Computed values

Calculations on Na2Ba2Po2O (I4/mmm, tetragonal) with r2SCAN meta-GGA yield a volume per atom of 31.8 Å³/atom.